[HSE06 hybrid DFT] monoclinic HfO2 (space group P2_1/c), Lu_Hf-Ta_Hf, charge -1, spin 1/2, about C1 symmetry, nucleus: O with 3 Hf at 2.11 to 2.27 Å and 1 Ta at 2.20 Å, 2.2 Å from the atom with the most spin: ¹⁷O isotropic hyperfine coupling constant = 0.47 MHz, anisotropic ¹⁷O hyperfine coupling constant b (A∥ = a + 2b) = -3.96 MHz, net spin within the atom's Voronoi cell = 0.040 electrons, p-projected spin magnetization within the atom's PAW sphere = 0.008 electrons
[r2SCAN+rVV10] OH-terminated α-cristobalite SiO2(101) with 4.9 single Si-OH groups per nm², band of the torsion of OH bonded to Si (one mode per cell) at the reacting site after the step O-H* + HfCp2Cl2 → O-Hf(C5H5)2Cl* + HCl, 1.6 nm² cell (remark: such values missed their lab check in r2SCAN+rVV10; the product may have lower forms; less sure, as it couples to atoms that were held): band position (harmonic approximation) = 505 cm^-1, harmonic frequency with H replaced by D = 370 cm^-1